Within DD-PBE0 on HSE06 geometries, the Si–C complex (Si(Zr)–C(O)) in baddeleyite (zirconia) (q = +1, S = 1/2, 4-fold coordinated O site with a mean Zr–O distance of 2.21 Å, approximate C1 symmetry) (remark: this charge is never the stable one) is found to have a net spin on all the C atoms of 0.72 electrons, a net spin on all the O atoms of 0.21 electrons, a net spin on all the Si atoms of 0.03 electrons and a net spin on all the Zr atoms of 0.04 electrons.
the reaction Ru(chd)(CO)3* → Ru(CO)3* + chd* on Al-terminated RuAl(100) precovered with 1.9 CH3CH(CH2)CH3 per nm² (1.61 nm² cell, chd: 1,3-cyclohexadiene) was studied in harmonic transition-state theory on r2SCAN+rVV10//rev-vdW-DF2 (remark: the same calculation in rev-vdW-DF2 missed its lab check on clean surfaces' barriers; a lower path may have been missed; any barrier to entering the layer is left out; DFT didn't follow the whole path; may be too fast, as any rise to the separated fragments isn't counted), where its log10 of the reaction probability per collision from the gas (300 °C, if the layer doesn't block it) equals -0.4.
Within rev-vdW-DF2, the elementary step HCOOH* → COOH* + H* on EtCp-covered Ir(211) (1.6 EtCp nm⁻²) (simulation cell of 1.82 nm² in the surface plane) (remark: this method missed its lab check on clean surfaces' barriers; any barrier to entering the layer is left out) is found to have an energy of the transition state relative to the gas-phase reactant of -0.75 eV.
Within LDA on r2SCAN+rVV10 geometries, a shorted capacitor of polar (Pca21) Hf0.5Zr0.5O2 (001) between Rh(001) electrodes (8 cation planes thick, ordered alloy, fcc Rh strained to fit the film, abrupt single-domain model, polarization counted from cubic fluorite) (remark: not checked against measurements; the electrode is strained by up to 6.2%; an electrode reconstructed) is found to have an out-of-plane electric field in the film (negative if it opposes the polarization) of 3.7 MV/cm.
Within HSE06 + transition-state theory with r2SCAN prefactors, O vacancy in a-In2O3 (180-atom supercell, sample 7) (remark: a learned potential made the glass; not checked against measurements; corrected for the glass's own relaxation) is found to have a log10 of the diffusivity's Arrhenius prefactor in cm²/s (charge +2, 100 to 400 °C) of 0.4.
An O atom (bonded to 3 In and 1 Zn; 2.69 Å from the defect) at an O vacancy holding one H (charge +1; as H on metal; the missing O was bonded to 4 In; nearest metals In at 2.0 Å, In at 2.4 Å, In at 2.4 Å, In at 2.9 Å and In at 3.4 Å) in a-In-Zn-O (cation ratio In:Zn = 5:1) was studied in HSE06 on r2SCAN geometries (remark: such values missed their lab check; a learned potential made the glass; the sign means little, as η is near 1), where its quadrupole coupling C_Q of ¹⁷O equals -2.76 MHz.
Within binary-encounter-Bethe (BEB) theory on G0W0 levels//ωB97X-D3(BJ), gaseous InMe3(C2H4) (name: (ethylene)trimethylindium) (remark: not checked against measurements) is found to have a total electron-impact ionization cross section at 70 eV of 20.5 Å², a total electron-impact ionization cross section at 100 eV of 19.8 Å², a total electron-impact ionization cross section at 200 eV of 15.7 Å², a total electron-impact ionization cross section at 500 eV of 9.29 Å² and a total electron-impact ionization cross section at 1000 eV of 5.66 Å².
Within harmonic transition-state theory on r2SCAN+rVV10//rev-vdW-DF2, the reaction CpH* → (Cp)* + H* on Al/Cu-terminated η2-CuAl(001) (axes b < c < a) (remark: the same calculation in rev-vdW-DF2 missed its lab check on barriers) is found to have a log10 of the forward rate constant in s⁻¹ (200 °C) of 4.6, a log10 of the forward rate constant in s⁻¹ (300 °C) of 6.2, a log10 of the forward rate constant in s⁻¹ (400 °C) of 7.3, a log10 of the backward rate constant in s⁻¹ (300 °C, per site at unit coverages) of 6.2 and a log10 of the reaction probability per collision from the gas (300 °C) of 0.0.
A W interstitial defect (W(i)) in ordered In0.5Al0.5P (P-4m2, no. 115) was studied in r2SCAN with HSE06 band edges (remark: a lower state may be missing; spin-orbit coupling matters here, and is left out; less sure for a partly filled d or f shell), where its transition level above valence band (+2/+1) equals 0.73 eV, its transition level below conduction band (+2/+1) equals 1.54 eV, its transition level above valence band (+1/0) equals 1.24 eV and its transition level below conduction band (+1/0) equals 1.02 eV.
Within r2SCAN, Ge substituting for As at the Ga core of the full 60° dislocation in gallium arsenide (F-43m, no. 216) (Burgers vector 1/2⟨110⟩, line along ⟨110⟩, glide plane (111), core structure: glide set, with a 5/7 ring and a single period, one defect per 16.0 Å of line) is found to have a distance from Ge to its nearest atom (at the core, charge -1) of 2.43 Å, a Löwdin charge of Ge (at the core, charge -1) of -0.13 e, a distance of its best site from the core's centre (charge -1) of 3.4 Å and an excess Voronoi volume of its best site in the clean core (charge -1) of 15.2 %.
An In atom (neighbours O at 2.10, 2.10, 2.12, 2.23 and 2.24 Å; nearest metal Zn at 2.98 Å; 2.97 Å from the defect) at an O vacancy (charge +2; the missing O was bonded to 2 In and 2 Zn; nearest metals Zn at 2.2 Å, Zn at 2.7 Å, In at 2.8 Å, In at 3.0 Å and Zn at 3.1 Å) in a-In-Zn-O (cation ratio In:Zn = 1:2) was studied in r2SCAN (remark: such values missed their lab check, which had only other elements; a learned potential made the glass), where its quadrupole coupling C_Q of ¹¹⁵In equals 315 MHz and its field-gradient asymmetry η equals 0.65.
An O atom (in CHO2; bonded to C, and to Hf of the surface) of reacted HCOOH (split into CHO2 (on Hf) and H (on O)) on hydroxylated monoclinic HfO2(001), with 7.6 bridging OH per nm² (coverage 0.95 per nm²) was studied in HSE06 ΔSCF on r2SCAN+rVV10 geometries (remark: not checked against measurements; other products may be lower), where its core-level O 1s binding-energy shift (relative to O bonded to C in gaseous HCOOH) equals -1.83 eV.
Within r2SCAN+rVV10, the reaction O-Co(iPr-amd)* + H2S → O-Co(SH)* + HiPr-amd (co-reactant's ligand exchange; following O-H* + Co(iPr-amd)2 → O-Co(iPr-amd)* + HiPr-amd; the grafted Co is bonded to one O and one OH of the surface; iPr-amd = N,N'-diisopropylacetamidinato) on hydroxylated α-cristobalite SiO2(101) with 4.9 single silanols per nm² (1.63 nm² slab cell) (remark: the reference surface isn't in its lowest form; the reference surface relaxed to a lower form) is found to have a length of the new Co-S bond in the product of 2.18 Å and a length of the new H-O bond in the product of 0.96 Å.
Within DD-r2SCAN + one-dimensional multiphonon theory with HSE06 coupling, Si on Ga's site next to Zn on Ga's site in InGaZnO4 (P2/m) (with its cations ordered, net spin 1 μB at charge +1 and 0 μB at charge 0) (remark: the carrier changes its orbital on the way; other routes probably dominate; such values missed their lab check badly, and real capture can be far faster) is found to have a direct multiphonon capture cross-section at 300 K (electron capture at charge +1) of 1.8e-23 cm².
The Li–F complex (Li(Ga)–F(O)) in beta-gallium oxide (charge +1, spin 1, on the Ga site with 4 O at a mean 1.84 Å and the O site with 3 Ga at a mean 1.91 Å, about Cs symmetry, nucleus: Ga with 6 O at 1.93 to 2.07 Å, 2.01 Å from the atom with the most spin, mean of 2 alike) was studied in HSE06 (remark: the isotropic part lacks core polarization), where its principal ⁶⁹Ga hyperfine value (smallest in size) equals -28.2 MHz, its principal ⁶⁹Ga hyperfine value (middle in size) equals -28.4 MHz and its principal ⁶⁹Ga hyperfine value (largest in size) equals -29.1 MHz.
An In atom (with a share of the trapped electrons; neighbours O at 2.19, 2.20 and 2.26 Å; nearest metal Zn at 2.61 Å; 2.71 Å from the defect) at interstitial H (charge -1; as a hydroxyl; nearest metals Ga at 2.4 Å, In at 2.5 Å, Ga at 2.7 Å, Zn at 2.7 Å and In at 2.7 Å) in amorphous indium gallium zinc oxide with an atomic ratio of In:Ga:Zn = 2:1:1 was studied in r2SCAN (remark: such values missed their lab check, which had only other elements; a learned potential made the glass; metals trap two of the electrons, and in HSE06 such forms are almost never as stable as charge +1; includes a lasting rearrangement of the glass), where its quadrupole coupling C_Q of ¹¹⁵In equals -355 MHz and its field-gradient asymmetry η equals 0.16.
Within r2SCAN, a Zn atom (neighbours O at 1.98, 2.00 and 2.00 Å; H at 1.65 Å; nearest metal In at 2.94 Å; 1.65 Å from the defect) at interstitial H (charge -1; as H on metal; nearest metals Zn at 1.7 Å, Ga at 2.0 Å, Zn at 2.0 Å, Ga at 3.1 Å and Zn at 3.2 Å) in amorphous indium gallium zinc oxide with an atomic ratio of In:Ga:Zn = 2:1:2 (remark: such values missed their lab check; a learned potential made the glass; usually not the lowest form at this charge) is found to have a quadrupole coupling C_Q of ⁶⁷Zn of -14.7 MHz and a field-gradient asymmetry η of 0.68.
Vacancy-mediated Ga diffusion in N3Nb4 (I4/mmm, no. 139) (substitutional on the Nb site, paired with V_Nb) was studied in r2SCAN (remark: this method missed its lab check), where its activation energy of diffusion at a fixed vacancy concentration equals 3.30 eV.
solid Fe(C6H12NS2)3 (C6H12NS2 has SMILES CCN(C(=S)[S-])C(C)C) (crystalline molecular solid, P21/c symmetry, primitive-cell Z = 4) was studied in rev-vdW-DF2, where its mean Fe-S bond length equals 2.293 Å, its shortest intermolecular S-H contact equals 2.62 Å, its shortest intermolecular S-C contact equals 3.37 Å and its shortest intermolecular H-H contact equals 2.17 Å.
the reactant complex of the gas-phase protolysis NbBr5 + CH3CH(CH3)OH → Nb(CH3CH(CH3)O)Br4 + HBr (singlet) was studied in ωB97X-D3(BJ), where its Nb-Br distance (bond that the reaction breaks) equals 2.49 Å, its Nb-Br Mayer bond order (bond that the reaction breaks) equals 1.10, its H-O distance (bond that the reaction breaks) equals 0.97 Å, its H-O Mayer bond order (bond that the reaction breaks) equals 0.92, its Nb-O distance (bond that the reaction forms) equals 2.27 Å and its Nb-O Mayer bond order (bond that the reaction forms) equals 0.30.
Within r2SCAN+rVV10, a surface In atom (bonded to H and 3 P; 0.1 Å below the adsorbate-free surface's top heavy atom) beside the adsorbed product of the step H2 → H* + H* (H2 dissociates at a bond to H) on clean (110) surface of InP (adsorption density 0.68 nm⁻²) (remark: the product may have lower forms) is found to have a bond length In-H of 1.73 Å, a shortest bond length In-P of 2.54 Å and a longest bond length In-P of 2.66 Å.
A C atom (bonded to H and 2 C, and to Mo of the surface; C-C 1.43 to 1.45 Å, C-surface Mo 2.58 Å; one of 2 alike) of intact adsorbed benzotriazole on bare Mo(110) (coverage 0.89 per nm²) was studied in PBEsol ΔSCF on r2SCAN+rVV10 geometries (remark: not checked against measurements), where its core-level C 1s binding-energy shift (relative to C bonded to H and 2 C in gaseous benzotriazole, a mean over 2 such atoms, after adding the adsorbate-free surface's work function) equals -1.19 eV.
The reaction H(g) → H(surface) on bare Ag(111) following hydrogen adsorption, 6.9 × 10¹⁴ cm⁻² H added (lateral cell area of 0.86 nm²) was studied in rev-vdW-DF2//r2SCAN+rVV10 (remark: r2SCAN+rVV10 missed its lab check), where its mean reaction energy (from zero up to this coverage) equals -2.26 eV.
A Mg interstitial defect (Mg(i)) in zinc-blende aluminum phosphide (defect charge +2, concentration 1e20 cm⁻³, carrier-phonon scattering not included) was studied in HSE06 (partly with r2SCAN force constants) + T-matrix and Boltzmann transport (remark: the same calculation in r2SCAN missed its lab check on dopants that give free carriers; the defect's scattering is probably a little low), where its lattice thermal conductivity at 300 K (with only the defect's force-constant change, as if it had no mass) equals 67.6 W/(m K).